First-principles data

Calculations on Na₂LiRh₃O₆ (#12) with r2SCAN+D3(BJ)-ATM yield a volume of 10.2 Å³ per atom.